GaAlO<sub>3</sub> [P6<sub>3</sub>/mmc], temperature: 300, grain: 20, mass of: Al, mass: 69.7 by Boltzmann equation in r²SCAN, with Al's mass set to 69.7 => mean phonon thermal conductivity κ<sub>ph</sub> for 20 nm grains at 300 K from the Boltzmann transport equation with r2SCAN force constants and an altered mass for one atomic species 6.25 W/(m K)
Ca2LuInTe4 [Cmmm] by DFT-r2SCAN => shear modulus 23 GPa, elastic modulus (E) 57 GPa
Hg<sub>2</sub>GeSe<sub>4</sub>(110) [P-42m] by r²SCAN+rVV10 => specific surface energy 0.4 J/m2
Sc<sub>6</sub>WO<sub>12</sub> [R-3], temperature: 300 by DFT-r2SCAN => lattice thermal conductivity κ<sub>L</sub> in the c direction at 300 K from the phonon BTE with the r2SCAN functional 7.37 W/(m K)
Sc<sub>2</sub>MgB<sub>6</sub> [Pmma] by DFT-r2SCAN => phonon-limited resistivity at 300 K along the most conductive direction (r2SCAN, with any spin-orbit correction) 10.31 uOhm cm
PdCuGe [P-62m] by DFT-r2SCAN => bandwidth of hyperbolic dispersion 0.00 eV, metric chroma (C*) 10, lightness index L* 75, a* (+ red, − green) 9, yellowness (b*) 5, minimum ħω_p over polarizations 4.88 eV
AlSbSe3 [Cmc21] by DFT-r2SCAN => ε<sub>∞</sub> (r2SCAN) 8.30
MgCu<sub>2</sub>Ge [P6<sub>3</sub>/mmc] by DFT-r2SCAN => electrical resistivity at 300 K 18 uOhm cm
YZr2Co3Sb2Te [P3m1] by DFT-HSE06 => calculated smallest direct gap 1.69 eV
GdYAl<sub>2</sub>O<sub>6</sub> [Pmn2<sub>1</sub>], temperature: 300 by Boltzmann equation in r²SCAN => mean relative phonon linewidth at 300 K (BTE, r2SCAN) 1.72 %, Wigner coherence term as a fraction of the total lattice thermal conductivity at 300 K (r2SCAN, Boltzmann transport) 7.50 %
Ca<sub>4</sub>Al<sub>6</sub>O<sub>13</sub> [I-43m], temperature: 300 by Boltzmann equation in PET-MAD, on a structure that the potential relaxed and DFT didn't => average phonon thermal conductivity at 300 K from Boltzmann transport with an ML potential 5.19 W/(m K), lattice thermal conductivity along the most conductive direction at 300 K from the Boltzmann transport equation with a machine-learned potential 5.19 W/(m K), phonon thermal conductivity κ<sub>ph</sub> in the direction where it is lowest, from the Boltzmann equation with an ML potential at 300 K 5.19 W/(m K), highest-to-lowest directional ratio of lattice thermal conductivity κ<sub>l</sub> at 300 K obtained by solving the BTE with a machine learning potential (MLP) 1.00, isotopically pure mean κ<sub>L</sub> at 300 K (MLIP, BTE) 5.20 W/(m K), average fractional linewidth Γ/ω at T = 300 K from the phonon BTE with an ML potential 1.61 %
Li<sub>2</sub>Ru<sub>6</sub>Ag<sub>5</sub>Ge<sub>2</sub>Si<sub>3</sub> [P4/mmm] by DFT-r2SCAN => formation energy per atom -0.3 eV per atom